First-principles data

| formula | space group | case | functional | remark | result |
|---|---|---|---|---|---|
| BN | - | recoiling N atom, hexagonal BN structure, bonded to 3 B, 192-atom cell at 0 K, at r2SCAN+rVV10's lattice, kicked along [1 -0.27 -0.73 -0.74], 64° from pointing at a bonded neighbour, on a line that passes 0.7 Å from the B atom 4.0 Å ahead, one trajectory after a recoil of 29.7 eV | PBEsol on r2SCAN geometries | not checked against measurements | E$_{stored}$ (relaxed defect configuration) 8.77 eV |
| tungsten disulfide | - | S primary knock-on atom (PKA), 2H, 3-fold W-coordinated PKA, 150 atoms, T = 0 K, r2SCAN+rVV10 lattice constants, PKA direction [0.8 -1 0.2 -0.14] at 60° to a bond, impact parameter 1.4 Å on the S atom 2.8 Å ahead, one run, E$_{PKA}$ = 14.3 eV | HSE06 on r2SCAN geometries | not checked against measurements | E$_{stored}$ (relaxed defect configuration) 6.57 eV |
| AlSb | F-43m | recoiling Al atom, bonded to 4 Sb, 144-atom cell at 0 K, kicked about 3° off [100], 53° from pointing at a bonded neighbour, on a line that passes 2.0 Å from the Sb atom 4.7 Å ahead | r2SCAN molecular dynamics | not checked against measurements; run without spin, though a magnetic state lies lower | stored energy of the relaxed damage for a recoil energy of 14.3 eV 4.79 eV |
| InGaAs$_{2}$ | - | As primary knock-on atom (PKA), CuAu-ordered zinc blende lattice, site with 2 Ga and 2 In neighbours, 144-atom simulation cell at 0 K, 17.2 eV recoil launched along [-1 0.25 0.08], 41° from the nearest bond direction, its line passing 1.6 Å from the Ga atom 1.9 Å in front, single trajectory | HSE06 on r2SCAN geometries | not checked against measurements | E$_{stored}$ (relaxed defect configuration) 5.72 eV |
| disilicon dinitride oxide | - | Si primary knock-on atom (PKA), sinoite structure, c < b < a, PKA bonded to 3 N and 1 O, 200-atom cell, 0 K, recoil along [-0.25 0.69 1], 46° from the nearest bond direction, impact parameter 0.5 Å to the O atom 3.3 Å ahead | r2SCAN molecular dynamics | not checked against measurements | stored energy of the relaxed damage for a recoil energy of 46.9 eV 8.22 eV; stored energy of the relaxed damage for a recoil energy of 51.4 eV 7.47 eV |
| tungsten diselenide | - | Se primary knock-on atom (PKA), 2H polytype, bonded to 3 W, 150-atom cell at 0 K, r2SCAN+rVV10 lattice, recoil about 3° off [0001] and 47° from a bonded neighbour, impact parameter 0.2 Å to the Se atom 3.3 Å ahead, single trajectory at 42.8 eV recoil energy | RPBE on r2SCAN geometries | not checked against measurements; run without spin, though a magnetic state lies lower | E$_{stored}$ (relaxed defect configuration) 8.10 eV |
| hafnia | - | O primary knock-on atom (PKA), monoclinic baddeleyite lattice (a < b < c, β = 99°), single 27.1 eV recoil of an atom with 3-fold Hf coordination, simulation box of 192 atoms at 0 K, initial velocity roughly 3° from [100] and 34° from the vector to a bonded neighbor, along a line passing 1.1 Å from the O atom 2.8 Å in front | HSE06 on r2SCAN geometries | not checked against measurements | E$_{stored}$ (relaxed defect configuration) 5.08 eV |
| aluminum nitride | No. 186 | Al primary knock-on atom (PKA), wurtzite, PKA coordinated by 4 N, 192-atom box at 0 K, initial velocity along [-0.52 1 -0.48 0.13], 41° from the closest bond, line of flight 0.4 Å from the Al atom 3.1 Å in front, single 61.6 eV event | PBEsol on r2SCAN geometries | not checked against measurements | E$_{stored}$ (relaxed defect configuration) 11.12 eV |
| aluminum arsenide | No. 216 | Al primary knock-on atom (PKA), PKA bonded to 4 As, 144-atom supercell, T = 0 K, recoil about 3° off [100] and 53° from the direction to a bonded neighbor, impact parameter 1.8 Å with the As atom 4.3 Å ahead, single trajectory at a PKA energy of 24.8 eV | r2SCAN | not checked against measurements | E$_{stored}$ (relaxed defect configuration) 6.60 eV |
| Sb2Te3 | - | recoiling Sb atom, tetradymite structure, bonded to 6 Te, 140-atom cell at 0 K, at r2SCAN+rVV10's lattice, kicked along [-1 0.13 0.87 0.07], 18° from pointing at a bonded neighbour, on a line that passes 0.9 Å from the Te atom 2.8 Å ahead, one trajectory after a recoil of 32.6 eV | RPBE on r2SCAN geometries | not checked against measurements | E$_{stored}$ (relaxed defect configuration) 3.08 eV |
| MgO | Fm-3m | recoiling Mg atom, bonded to 6 O, 184-atom cell at 0 K, kicked along [-1 -0.88 -0.23], 42° from pointing at a bonded neighbour, on a line that passes 0.6 Å from the Mg atom 2.9 Å ahead, one trajectory after a recoil of 74 eV | PBEsol on r2SCAN geometries | not checked against measurements; may depend on the cell's size, as an interstitial ended nearer an image of its vacancy | E$_{stored}$ (relaxed defect configuration) 9.73 eV |
| gallium phosphide | No. 216 | P primary knock-on atom (PKA), 20.6 eV PKA bonded to 4 Ga, 144-atom supercell, 0 K, recoil along [-0.08 -1 -0.75], 33° from the direction to a bonded neighbor, impact parameter 0.6 Å relative to the P atom 3.8 Å ahead, single trajectory | HSE06 on r2SCAN geometries | not checked against measurements | E$_{stored}$ (relaxed defect configuration) 7.38 eV |